DFT results

formula & space group & system & functional & H–Ta bond length at the defect [Å] \\
\hline
HfO2 & Pca21 & Ta on Hf's site next to interstitial H, charge 0, C1 symmetry & HSE06 at r²SCAN's lattice & 1.761 \\